Simulation summary

WC run on W2MoCrC4 [Cm] (remark: doubtful: it includes the strain energy of another functional's geometry) finished: ΔE relative to the Pmm2 ordered structure (44% unlike pairs) = -3.868 meV per atom